Computed values

lanthanum ytterbium oxide (Pnma) | DFT (r2SCAN) | energy of formation: -3.6 eV/atom
Cs2NaTlH6 (Fm-3m) | hybrid DFT (HSE06) | computed least direct gap: 1.49 eV
LiAgO2 (P42/mmc) | DFT (r2SCAN) | density: 5.25 g/cm³
Mn3Rh4Sb (R-3m) | r2SCAN+rVV10 | largest atomic moment: 3.99 μB | magnetisation: 1.40 T | size of the spin polarisation at Fermi level: 89 % | lead of parallel spins over the best other order: 41 meV per magnetic atom
Ca3Ti4F22 (P2) | r2SCAN+U | net moment: 0.0 μB/atom
Cu3MgS4 (P-4m2) | r2SCAN+rVV10 | computed band gap: 0.0 eV
Fe2ScVO6 (R3), start: HSE06 | spin-polarised G0W0@HSE06 | margin from the conduction edge up to the lowest empty d level by G0W0 from HSE06: 0.00 eV
WO2 (P21) | DFT (r2SCAN) | net moment: 0.0 μB/atom
KB2O3F (P3) | DFT (r2SCAN) | net moment: 0.0 μB/atom
Mn4Co2Si3 (Amm2) | DFT (r2SCAN) | density: 6.42 g/cm³ | energy above competing phases: 35 meV/atom | cohesive energy: 4.44 eV/atom | states at Fermi level: 0.41 per eV per atom
Rb4Sc5S10 (C2/m) | DFT (r2SCAN) | net moment: 0.0 μB/atom
BaMnSbF (P4/nmm) | a test of r2SCAN+rVV10's magnetic order (no splitting calculated) | mean altermagnetic splitting in HSE06: 0.000 eV
K2LaIO6 (Fm-3m) | r2SCAN+rVV10 | net moment: 0.0 μB/atom
L1₂-ordered Pt3Ag | DFT (r2SCAN) | energy of formation: 0.0 eV/atom
Hf2IrAl3 (P63/mmc) | DFT (r2SCAN) | energy of formation: -0.8 eV/atom
KLaP2S6 (P21) | hybrid DFT (HSE06) | computed band gap: 3.7 eV